DFT results

r2SCAN run on CsK3Sc4Te8 (space group Imm2) finished: theoretical density = 4.465 g/cc, avg. NN distance rNN = 3.114 Å, lattice parameter a = 4.319 Å, cell parameter along the b axis = 33.43 Å, lattice constant c = 7.474 Å, mean bond length at the Cs site for 6-fold coordination = 3.679 Å
r2SCAN run on orthorhombic Ta2NbW2Mo2 (space group Amm2) finished: theoretical density = 14.49 g/cc, avg. NN distance rNN = 2.725 Å, lattice parameter a = 3.201 Å, cell parameter along the b axis = 4.597 Å, lattice constant c = 31.60 Å, mean bond length at the Ta site for 8-fold coordination = 2.809 Å
r2SCAN run on tetragonal CaPtIn6 (space group P4/mmm) finished: theoretical density = 7.553 g/cc, avg. NN distance rNN = 2.871 Å, mean bond length at the Pt site for 8-fold coordination = 2.787 Å
HSE06 run on orthorhombic Cu2HgSiTe2S2 (space group Fmm2) finished: theoretical density = 5.869 g/cc, avg. NN distance rNN = 2.360 Å, lattice parameter a = 8.267 Å, cell parameter along the b axis = 8.374 Å, lattice constant c = 11.04 Å, mean bond length at the Te site for 4-fold coordination = 2.608 Å
r2SCAN run on HfAgAu3 (space group Amm2) finished: theoretical density = 16.04 g/cc, avg. NN distance rNN = 2.844 Å, lattice parameter a = 5.016 Å, cell parameter along the b axis = 5.010 Å, lattice constant c = 14.45 Å, mean bond length at the Au site for 10-fold coordination = 2.893 Å
HSE06 run on tetragonal CsKV2N4 (space group I-4m2) finished: theoretical density = 3.940 g/cc, avg. NN distance rNN = 2.187 Å, mean bond length at the Cs site for 20-fold coordination = 3.470 Å, mean bond length at the K site for 20-fold coordination = 3.470 Å
r²SCAN+rVV10 run on monoclinic Sn3Sb6Te11Se (space group Cm) finished: theoretical density = 6.291 g/cc, avg. NN distance rNN = 3.020 Å, lattice parameter a = 7.492 Å, cell parameter along the b axis = 12.96 Å, lattice constant c = 14.20 Å, β angle of the conventional unit cell = 100.2 deg
r2SCAN run on Zr3TeSe2 (space group R32) finished: theoretical density = 7.174 g/cc, avg. NN distance rNN = 2.789 Å, lattice parameter a = 6.346 Å, lattice constant c = 11.13 Å, mean bond length at the Te site for 6-fold coordination = 2.845 Å, mean bond length at the Se site for 6-fold coordination = 2.800 Å